Calculations on an intermediate of the gas-phase ligand exchange Sc(N(CH3)2)3 + BH3 → ScH(N(CH3)2)2 + BH2N(CH3)2 (singlet, with both the old and the new bonds) with ωB97X-D3(BJ) yield a B-N distance (bond that the reaction forms) of 1.58 Å and a B-N Mayer bond order (bond that the reaction forms) of 0.78.
With B3LYP-D4/C-PCM, we obtain for the second intermediate in the aqueous cleavage of the B-N bond of B(NH2)(OH)-NHB(NH2)2 (a cluster model of boron nitride) by H3PO4 (3 further explicit waters, etchant at 1 mol/L, associative path; at this point: adduct) a B-N distance (bond to the leaving group) of 1.613 Å.
Calculations on the second intermediate in the aqueous cleavage of the B-N bond of B(NH2)2-NHB(NH2)2 (a cluster model of boron nitride) by water (helped by H3PO4) (3 further explicit waters, etchant at 1 mol/L, associative path; at this point: adduct) with B3LYP-D4/C-PCM yield a B-N distance (bond to the leaving group) of 1.508 Å, a B-O distance (new bond) of 1.431 Å and an angle between the new bond and the bond to the leaving group of 117 degrees.